With HSE06, we obtain for orthorhombic AgGaS2(010) surface (11.9-Å-thick slab) an average nearest-neighbor distance ⟨dNN⟩ of 2.315 Å, a film thickness (nucleus to nucleus) of 11.01 Å and a shortest interatomic distance of 2.145 Å. With r2SCAN, we obtain for SrPtAl2Si(100) surface (space group No. 107) (6.3-Å-thick slab) an average nearest-neighbor distance ⟨dNN⟩ of 2.639 Å, a film thickness (nucleus to nucleus) of 4.368 Å and a shortest interatomic distance of 2.471 Å. With r2SCAN, we obtain for RhPd4(10-11) surface (space group No. 166) (4.7-Å-thick slab) an average nearest-neighbor distance ⟨dNN⟩ of 2.613 Å, a film thickness (nucleus to nucleus) of 3.765 Å and a shortest interatomic distance of 2.548 Å. Calculations on Rh4NiZn(010) surface (space group No. 12) (11.8-Å-thick slab) with r2SCAN yield an average nearest-neighbor distance ⟨dNN⟩ of 2.554 Å, a film thickness (nucleus to nucleus) of 10.36 Å and a shortest interatomic distance of 2.508 Å. With r2SCAN, we obtain for Nb2CuZn3(10-10) surface (space group No. 194) (4.3-Å-thick slab) an average nearest-neighbor distance ⟨dNN⟩ of 2.449 Å, a film thickness (nucleus to nucleus) of 2.782 Å and a shortest interatomic distance of 2.416 Å. With PBEsol, we obtain for Mn5Fe2(110) surface (space group No. 15) (7.9-Å-thick slab) (remark: doubtful) an average nearest-neighbor distance ⟨dNN⟩ of 2.343 Å, a film thickness (nucleus to nucleus) of 7.574 Å and a shortest interatomic distance of 2.269 Å. With r2SCAN, we obtain for Y3Zn2Al3(110) surface (space group No. 63) (8.1-Å-thick slab) an average nearest-neighbor distance ⟨dNN⟩ of 2.720 Å, a film thickness (nucleus to nucleus) of 6.993 Å and a shortest interatomic distance of 2.548 Å. Calculations on Ti4IrAu(110) surface (space group No. 123) (4.3-Å-thick slab) with r2SCAN yield an average nearest-neighbor distance ⟨dNN⟩ of 2.594 Å, a film thickness (nucleus to nucleus) of 2.170 Å and a shortest interatomic distance of 2.517 Å. Calculations on Ca3HfZr2N6(100) surface (space group No. 12) (7.0-Å-thick slab) with HSE06 yield an average nearest-neighbor distance ⟨dNN⟩ of 2.225 Å, a film thickness (nucleus to nucleus) of 4.903 Å and a shortest interatomic distance of 2.102 Å. Calculations on a sheet of Sn5Ge3O8 (space group Pmm2) (2 layers) with r²SCAN+rVV10 yield an average nearest-neighbor distance ⟨dNN⟩ of 2.110 Å, a thickness between the outermost atoms of 16.39 Å and an average spacing between neighboring layers of 9.356 Å. Calculations on CoRhAs2(010) surface (space group No. 11) (7.0-Å-thick slab) with r2SCAN yield an average nearest-neighbor distance ⟨dNN⟩ of 2.321 Å, a film thickness (nucleus to nucleus) of 5.966 Å and a shortest interatomic distance of 2.231 Å. Calculations on ZrNi3Zn2(10-10) surface (space group No. 164) (7.2-Å-thick slab) with r2SCAN yield an average nearest-neighbor distance ⟨dNN⟩ of 2.414 Å, a film thickness (nucleus to nucleus) of 6.407 Å and a shortest interatomic distance of 2.362 Å. With r2SCAN, we obtain for InAu3Sn3(10-11) surface (space group No. 148) (13.1-Å-thick slab) an average nearest-neighbor distance ⟨dNN⟩ of 2.763 Å, a film thickness (nucleus to nucleus) of 11.44 Å and a shortest interatomic distance of 2.732 Å. With r2SCAN, we obtain for Ga8Sn(110) surface (space group No. 139) (12.3-Å-thick slab) an average nearest-neighbor distance ⟨dNN⟩ of 2.844 Å, a film thickness (nucleus to nucleus) of 10.32 Å and a shortest interatomic distance of 2.783 Å. With PBEsol, we obtain for a slab model of the (110) surface of Ru3Ir2NiAl2 (approximately 8 Å thick, indexed in the ordered unit cell, with Cu on the outermost Al sites) an average nearest-neighbor distance ⟨dNN⟩ of 2.498 Å, a thickness between the outermost atoms of 5.777 Å and a minimum distance d_min from a substitution site to any atom in the rest of the slab of 2.444 Å. Calculations on PbSn4Se5(100) surface (space group No. 12) (18.3-Å-thick slab) with r2SCAN (remark: doubtful: the cells may differ in a second way, such as a distortion that only some of them made, so their differences needn't come from the stated change) yield an average nearest-neighbor distance ⟨dNN⟩ of 2.853 Å, a film thickness (nucleus to nucleus) of 17.33 Å and a shortest interatomic distance of 2.726 Å. Calculations on the (100) surface of CsAg3Se2 (space group C2/m) (15.2 Å film) with HSE06 yield an average nearest-neighbor distance ⟨dNN⟩ of 2.812 Å, a film thickness (nucleus to nucleus) of 13.62 Å and a shortest interatomic distance of 2.540 Å. With PBEsol, we obtain for a (100) film of Zr4PtCu (about 10 Å thick, with Nb for the outermost Zr) an average nearest-neighbor distance ⟨dNN⟩ of 2.660 Å, a thickness between the outermost atoms of 7.670 Å and a minimum distance d_min from a substitution site to any atom in the rest of the slab of 2.620 Å. With HSE06+D3, we obtain for a two-dimensional crystal of AsSeCl (space group No. 11) (2L) an average nearest-neighbor distance ⟨dNN⟩ of 2.520 Å, a thickness between the outermost atoms of 9.653 Å and an average spacing between neighboring layers of 6.313 Å. With r2SCAN, we obtain for Nb6Mo(100) surface (space group No. 12) (5.1-Å-thick slab) an average nearest-neighbor distance ⟨dNN⟩ of 2.705 Å, a film thickness (nucleus to nucleus) of 3.812 Å and a shortest interatomic distance of 2.639 Å. With r2SCAN, we obtain for WMo2CrN4(11-20) surface (space group No. 187) (4.2-Å-thick slab) an average nearest-neighbor distance ⟨dNN⟩ of 2.006 Å, a film thickness (nucleus to nucleus) of 2.707 Å and a shortest interatomic distance of 1.934 Å. Calculations on a slab model of the (110) surface of Ta8Rh (about 14 Å thick, with niobium in place of the outermost tantalum) with PBEsol yield an average nearest-neighbor distance ⟨dNN⟩ of 2.765 Å, a thickness between the outermost atoms of 11.26 Å and a minimum distance d_min from a substitution site to any atom in the rest of the slab of 2.721 Å. With HSE06, we obtain for Pb3Zn2S2Te3(010) surface (space group No. 8) (6.1-Å-thick slab) an average nearest-neighbor distance ⟨dNN⟩ of 2.557 Å, a film thickness (nucleus to nucleus) of 4.915 Å and a shortest interatomic distance of 2.130 Å. Calculations on the (001) surface of Pt2Cu5 (space group C2/c) (17.0 Å film) with r2SCAN yield an average nearest-neighbor distance ⟨dNN⟩ of 2.532 Å, a film thickness (nucleus to nucleus) of 16.26 Å and a shortest interatomic distance of 2.488 Å.